Calculated properties

niobium(IV) carbide (Fm-3m), in tension along [110], other stresses relaxed / r2SCAN meta-GGA / lowest normal-mode frequency of a small supercell at tensile strain ε = 7.5% (centre-of-mass translations omitted, negative for an unstable mode): 1.28 THz
niobium trialuminide (I4/mmm), D022 structure, in biaxial tension in (100), equal strains in the plane, free along its normal / r2SCAN meta-GGA / lowest normal-mode frequency of a small supercell at biaxial strain ε = 6% (centre-of-mass translations omitted, negative for an unstable mode): 3.27 THz / lowest normal-mode frequency of a small supercell at biaxial strain ε = 8% (centre-of-mass translations omitted, negative for an unstable mode): 2.68 THz
trinickel silicide (Pm-3m), L12 structure, in tension along [110], other stresses relaxed / r2SCAN meta-GGA / lowest normal-mode frequency of a small supercell at tensile strain ε = 2.5% (centre-of-mass translations omitted, negative for an unstable mode): 1.28 THz